DFT results

1. Zr (space group P63/mmc), V migration by the vacancy mechanism, on Zr's site, paired with a vacancy of Zr: r2SCAN magnetic moment of V in the lowest-energy state 2.46 Bohr magnetons, relaxation volume in the lowest-energy state -17.0 Å^3, minimum V-Zr distance in the ground state 3.03 Å